With PET-OMAD-S (machine-learned potential), we obtain for In4P2AsSb [P-4m2] an E$_f$ of -0.14 eV/atom.
With MVS, we obtain for Pb$_2$ZnSe$_3$ [Cc] a directionally averaged hole effective mass (harmonic mean) of 0.582 m_0.
Calculations on CaLu$_2$Ru [P4/mmm] with PET-OMat-S (machine-learned potential) yield a bulk elastic modulus of 48 GPa.
Calculations on SrAlGaS4 [I222] with PBEsol yield a bulk elastic modulus of 39 GPa.
With PBEsol+DMFT, we obtain for NbWV$_2$Si$_4$ [Pmm2] a largest lasting magnetic moment of any d shell in the paramagnetic regime of 0.290 Bohr magnetons, a largest unscreened (instantaneous) d-shell local moment of 1.907 Bohr magnetons and a quasiparticle mass enhancement of 1.207.
With PBEsol, we obtain for CoGa$_2$Se$_4$ [I$\bar{4}$2m] a maximum local spin moment of 2.028 Bohr magnetons.
Calculations on Rb$_2$Pt [Fm$\bar{3}$m] with r²SCAN (remark: doubtful) yield a directionally averaged hole effective mass (harmonic mean) of 6.340 m_0.
Calculations on TaNbBi$_2$ [Pmm2] with PBEsol yield a bulk elastic modulus of 125 GPa.
With r²SCAN, we obtain for BaLuCu$_2$Ge$_2$ [P$\bar{3}$m1] a DOS within ~0.2 eV of E$_F$ of 0.394 states/eV per atom, an unscreened plasma energy averaged over polarisation directions of 3.202 eV, a Drude ħω_p (ab-plane component) of 3.453 eV, an ω$_p$ ∥ c of 2.629 eV, a ρ$_{0λ}$ averaged over transport directions of 24.52 10⁻¹⁶ Ω m² and a ρ$_{0λ}$ within the basal plane of 22.42 10⁻¹⁶ Ω m².
Calculations on V$_4$Mo [R$\bar{3}$m] (under 4 GPa) with r²SCAN yield a DOS within ~0.2 eV of E$_F$ of 1.342 states/eV per atom.
Calculations on CsGeSbBr$_6$ [P312] with HSE06 yield a calculated band-gap energy of 3.46 eV.
Calculations on Tl$_3$VO$_4$ [Imm2] with PET-OMat-S (machine-learned potential) yield a mean atomic volume of 21.5 Å^3/atom.